Simulation summary

1. Ga3Ni6VTa2 [I4/mmm, #139]: DFT (r2SCAN) mean atomic volume 12.6 Å3/atom